Simulation summary

magnesium zinc telluride (MgZnTe$_{2}$) (space group I$\bar{4}$2d, No. 122) by r2SCAN and r2SCAN+rVV10 => electronic permittivity 6.21, ionic permittivity 2.46, refractive index 2.49, birefringence 0.015, reflectance below the gap 0.182, electronic polarisability 18.6 Å³ per formula unit
Ag$_{2}$BaGeS$_{2}$Se$_{2}$ (space group C2, No. 5) by HSE => electronic permittivity 6.13, refractive index 2.48, birefringence 0.199, reflectance below the gap 0.180, electronic polarisability 29.9 Å³ per formula unit
cubic perovskite BaH$_{3}$Li by r²SCAN => electronic permittivity 4.49, ionic permittivity 9.25, refractive index 2.12, birefringence 0.000, reflectance below the gap 0.129, electronic polarisability 8.21 Å³ per formula unit
magnesium chromium fluoride (MgCr$_{2}$F$_{12}$) (space group P$\bar{1}$, No. 2) by r2SCAN+U+rVV10 and HSE06 => electronic permittivity 2.60, ionic permittivity 2.72, refractive index 1.61, birefringence 0.022, reflectance below the gap 0.055, electronic polarisability 14.6 Å³ per formula unit